crystal & case & theory & remark & nuclear quadrupole coupling constant C_Q of ¹⁷O [MHz] & quadrupole asymmetry parameter η \\
\hline
a-InGaZnO (In:Ga:Zn = 1:1:2) & O atom (bonded to 2 Ga and 2 Zn; 3.05 Å from the defect) at an O vacancy holding one H (charge +1; as H on metal; the missing O was bonded to 1 In and 2 Zn; nearest metals Zn at 1.8 Å, In at 2.0 Å, Zn at 2.8 Å, Zn at 2.9 Å and Zn at 3.0 Å) & r²SCAN & such values missed their lab check; a learned potential made the glass & 2.90 & 0.42 \\